| formula | space group | theory | largest principal value of the r2SCAN BTE lattice thermal conductivity tensor at 300 K [W/m-K] |
|---|---|---|---|
| tetragonal CdHg2MgS4 | I-42m, no. 121 | DFT (r2SCAN) | 1.25 |